crystal	symmetry	method	remark	excess enthalpy over a mechanical mixture of R$\bar{3}$m Al$_2$ZrN$_2$ and R$\bar{3}$m Al$_2$HfN$_2$ [meV atom⁻¹]
Al4HfZrN4	P2/m	LDA (VWN)	doubtful: it includes the strain energy of another functional's geometry	0.664